First-principles data

When Ba2LaCu3O7 (Pmmm) is calculated with r2SCAN, the 44 component of the elastic stiffness tensor in Voigt notation is 59.9 GPa, the 55 component of the elastic stiffness tensor in Voigt notation is 47.7 GPa and the 66 component of the elastic stiffness tensor in Voigt notation is 83.8 GPa.
When Ta2WFe (P4/mmm) is calculated with r2SCAN, the 11 component of the elastic stiffness tensor in Voigt notation is 352 GPa, the 12 component of the elastic stiffness tensor in Voigt notation is 163 GPa, the 13 component of the elastic stiffness tensor in Voigt notation is 152 GPa, the 33 component of the elastic stiffness tensor in Voigt notation is 372 GPa, the 44 component of the elastic stiffness tensor in Voigt notation is 70.9 GPa and the 66 component of the elastic stiffness tensor in Voigt notation is 58.3 GPa.
We ran r2SCAN on CrPTe (P213) and found that its 11 component of the elastic stiffness tensor in Voigt notation is 181 GPa, its 12 component of the elastic stiffness tensor in Voigt notation is 34.5 GPa and its 44 component of the elastic stiffness tensor in Voigt notation is 54.2 GPa.
When LaIr3Si7 (R-3c) is calculated with r2SCAN, the 11 component of the elastic stiffness tensor in Voigt notation is 349 GPa, the 12 component of the elastic stiffness tensor in Voigt notation is 94.5 GPa, the 13 component of the elastic stiffness tensor in Voigt notation is 97.7 GPa, the 33 component of the elastic stiffness tensor in Voigt notation is 341 GPa, the 44 component of the elastic stiffness tensor in Voigt notation is 131 GPa and the 14 component of the elastic stiffness tensor in Voigt notation is -7.5 GPa.